Simulation summary

Within HSE06, the (100) surface of MnAl2O4 spinel (Fd-3m) (ending in half a plane of Mn over 2 O, from the bulk band edges) is found to have an electron affinity χ of 1.35 eV.

a (10-10)-oriented BaCa2Te3 surface (No. 164) (terminated by Ca (out of CaTe), with Te (out of CaTe) and BaTe beneath, from the bulk band edges) was studied in r2SCAN+rVV10, where its electron affinity χ equals 1.71 eV.

Within HSE06, a (100)-oriented La3SiN4F surface (No. 62) (NF-terminated, with 2 La beneath, from the bulk band edges) is found to have an electron affinity χ of 1.46 eV.

a (110)-oriented rutile TiO2 surface (No. 136) (O-terminated, with Ti2O2 beneath, from the bulk band edges) was studied in HSE06, where its electron affinity χ equals 4.93 eV. When TiO2 (rutile, P42/mnm) is measured, the electron affinity is 3.9 eV (approximate).

Within r2SCAN+rVV10, a (001)-oriented Ba2P7Cl surface (No. 11) (P-terminated, with P and Ba beneath, from the bulk band edges) is found to have an electron affinity χ of 3.04 eV.

The (21-30) surface of wurtzite ZnTe (P63mc) (ending in ZnTe over ZnTe, from the bulk band edges) was studied in HSE06, where its electron affinity χ equals 3.21 eV. Experiment gives ZnTe (F-43m) an electron affinity of 3.5 eV (approximate value).

The (010) surface of In2S3 (Cc) (ending in InS2 over InS, from the bulk band edges) was studied in r2SCAN+rVV10, where its electron affinity χ equals 4.50 eV.

Within r²SCAN, a (112)-oriented YZr2F11 surface (No. 72) (terminated by half a layer of F, with F beneath, from the bulk band edges) is found to have an electron affinity χ of 4.32 eV.

Within r²SCAN, the (101) facet of cupromolybdite (Cu3Mo2O9) (terminated by 2 O (out of 3 O), with Cu, 2 O (out of 3 O), Mo (out of MoO), O (out of MoO), O (out of 3 O), Mo, O (out of 3 O) and O beneath, from the bulk band edges) is found to have an electron affinity χ of 5.97 eV.

Within r²SCAN, a (010)-oriented NaNb6O15F surface (No. 38) (Nb2O3-terminated, with O beneath, from the bulk band edges) is found to have an electron affinity χ of 5.92 eV.

Within HSE06, the (100) facet of Na3Al(HPO4)(PO4)(OH) (No. 12) (terminated by half a layer of Na, with 2 O beneath, from the bulk band edges) is found to have an electron affinity χ of 0.65 eV.

The (100) surface of Ba4Cu2O7 (P21/c) (ending in Ba2O2 over Cu2O3, from the bulk band edges) was studied in r²SCAN, where its electron affinity χ equals 1.97 eV.

Within r2SCAN+rVV10, the (0001) surface of CaMg2Bi2 (P-3m1) (ending in Mg over Bi, from the bulk band edges) is found to have an electron affinity χ of 2.63 eV.

Within HSE06, the (110) surface of CdSnAsP (I212121) (ending in CdSnP2 over CdSnAs2, from the bulk band edges) is found to have an electron affinity χ of 4.62 eV.

Within r²SCAN, a (100)-oriented SrPt2S4 surface (No. 11) (Sr-terminated, with 2 S beneath, from the bulk band edges) is found to have an electron affinity χ of 3.65 eV.

a (10-11)-oriented In6WO12 surface (No. 148) (InO2-terminated, with In beneath, from the bulk band edges) was studied in r²SCAN, where its electron affinity χ equals 4.48 eV.